Computed values

alpha-GaN, boron-cadmium pair (B<sub>Ga</sub>–Cd<sub>Ga</sub>), charge 0, spin 1/2, about C1 symmetry, nucleus: B with 4 N at 1.61 to 1.67 Å, part of the defect, 1.61 Å from the atom with the most spin; r²SCAN on HSE06 geometries (remark: the sign means little, as η is near 1); e²qQ/h for ¹¹B -0.21 MHz
sinoite (Si<sub>2</sub>N<sub>2</sub>O), aluminum-boron pair (Al<sub>Si</sub>–B<sub>Si</sub>), charge 0, spin 1, about C1 symmetry, nucleus: B with 1 O at 1.44 Å and 3 N at 1.54 to 1.66 Å, part of the defect, 1.58 Å from the atom with the most spin; HSE; e²qQ/h for ¹¹B 0.90 MHz; η<sub>EFG</sub> 0.69; Voronoi spin population of the atom -0.020 electrons; spin-up minus spin-down s occupation in the atom's PAW sphere -0.008 electrons; net p-electron spin within the atom's projector augmented-wave sphere -0.026 electrons